Task: estimate the HSE06 result for a neutral Sn-on-Ni antisite in NiSn2 (Fm-3m) (24-atom cell, Sn-rich) (remark: doubtful: it includes the strain energy of another functional's geometry).
Answer: formation energy 2.54 eV

Task: estimate the PET-OMat-S (machine-learned potential) result for a neutral N interstitial in Ni8Cu3 (C2/m) (33-atom cell, Ni-rich).
Answer: formation energy 0.32 eV

Task: estimate the PET-OMat-S (machine-learned potential) result for v$_{V}^{0}$ in Au$_4$ScV (P4/mmm) (24-atom cell, from the pure elements).
Answer: formation energy 0.80 eV

Q: What does r²SCAN+D3(BJ)-ATM give for V$_{S}^{0}$ (4-fold site) in AuKS$_3$ (C2/c) (30-atom cell, from the pure elements) (remark: doubtful: it includes the strain energy of another functional's geometry)?
A: The formation energy is 0.63 eV.

Q: What does r2SCAN give for V$_{In}^{0}$ (site 7 of 8) in In$_8$P$_7$Sb (R3m) (48-atom cell, from the pure elements)?
A: The formation energy is 1.61 eV.

Q: What does rVV10 give for V$_{Ta}^{0}$ (next to 4 Mo and 4 Ta) in Mo$_5$Ta$_3$ (R3m) (32-atom cell, Ta-rich) (remark: doubtful: it includes the strain energy of another functional's geometry)?
A: The formation energy is 2.98 eV.

Task: estimate the PBEsol result for a neutral P interstitial in Ta2BP (P63/mmc) (32-atom cell, from the pure elements).
Answer: formation energy 3.12 eV

Task: estimate the MACE-MPA-0 (machine-learned potential) result for V$_{Ru}^{0}$ (site 1 of 4) in NbRh$_2$Ru$_4$Ta (Pmm2) (32-atom cell, from the pure elements).
Answer: formation energy 2.40 eV

Task: estimate the PBEsol result for V$_{Si}^{0}$ in SiW$_2$ (I4/mcm) (24-atom cell, Si-rich).
Answer: formation energy 2.31 eV

Task: estimate the r2SCAN result for a neutral H interstitial in HfRh6Ge3P (P-6m2) (33-atom cell, from the pure elements).
Answer: formation energy 0.55 eV

Task: estimate the PBEsol result for Te$_{Se}^{0}$ in Pb$_2$SeTe (Pmmn) (32-atom cell, from the pure elements).
Answer: formation energy 0.39 eV

Q: What does HSE06 give for Ti$_{Ru}^{0}$ in Ba$_2$O$_6$RuTi (P4/mmm) (40-atom cell, from the pure elements) (remark: doubtful: it includes the strain energy of another functional's geometry)?
A: The formation energy is -7.84 eV.